r²SCAN+rVV10 predicts that wz-Ga0.75Sc0.25N with a cation-site Gd concentration of 4.17% (zero stress, one Ga34Sc12Gd2N48 special quasirandom structure (SQS)) has a cell volume normalised by the number of cation sites of 24.51 Å3, a c/a ratio of 1.579 and a mean dimensionless internal parameter, u of 0.3855.
r²SCAN+rVV10 predicts that wurtzite GaN with Be on 4.17% of the cation sites and O on 4.17% of the anion sites (stress-free, one quasi-random Ga46Be2N46O2 cell) has a cell volume normalised by the number of cation sites of 22.34 Å3, a c/a ratio of 1.626 and a mean dimensionless internal parameter, u of 0.3763.
r²SCAN+rVV10 gives polar orthorhombic (space group No. 29) Hf0.5Zr0.5O2 co-substituted with Ga (6.25% of cation sites) and Sc (6.25% of cation sites) plus compensating O-site vacancies (3.12% of O sites) (stress-free, one SQS (Hf14Zr14Ga2Sc2O62), homogeneous switching, polar layers become spacers and spacers become polar) (remark: a more distorted form of the stress-free polar phase is lower) a volume per cation site at the transition state of 33.33 Å3 and a theoretical VBM–CBM gap (at the transition state) of 3.5 eV.
r²SCAN+rVV10 gives the polar o-phase of Hf0.5Zr0.5O2 (Pca2₁) (zero stress, one Hf16Zr16O64 special quasirandom structure (SQS)) a cell volume normalised by the number of cation sites of 33.49 Å3 and an average polar distortion amplitude per anion, measured from the fluorite positions of 0.287 Å.
r²SCAN+rVV10 gives wurtzite Al0.67Sc0.33N with Gd on 2.08% of the cation sites (stress-free, one quasi-random Al31Sc16GdN48 cell) a cell volume normalised by the number of cation sites of 23.28 Å3, a c/a ratio of 1.527 and a mean dimensionless internal parameter, u of 0.3960.
r²SCAN+rVV10 predicts that antipolar orthorhombic (Pbca) Hf0.5Zr0.5O2 with Mn on 6.25% of the cation sites and compensating vacancies on 3.12% of the O sites (stress-free, one quasi-random Hf15Zr15Mn2O62 cell) has a cell volume normalised by the number of cation sites of 33.33 Å3 and a total spin moment of the supercell, FM-initialized of 10 μ_B.
r²SCAN+rVV10 predicts that wz-AlN with a cation-site Cr concentration of 33.3% (zero stress, one Al32Cr16N48 special quasirandom structure (SQS)) has a cell volume normalised by the number of cation sites of 21.34 Å3, a c/a ratio of 1.538, a mean dimensionless internal parameter, u of 0.3931 and a total spin moment of the supercell, FM-initialized of 48 μ_B.
r²SCAN+rVV10 gives vacancy-compensated Ca-doped Hf0.5Zr0.5O2 (monoclinic, P21/c) with 6.25% Ca on cation sites and 3.12% vacancies on O sites (polar-phase (001) in-plane lattice, ε∥ = +2%, this phase in its lowest-energy epitaxial orientation, single quasirandom Hf15Zr15Ca2O62 supercell) a cell volume normalised by the number of cation sites of 35.05 Å3 and an average in-plane normal stress, (σ1 + σ2)/2, tension positive of -0.5 GPa.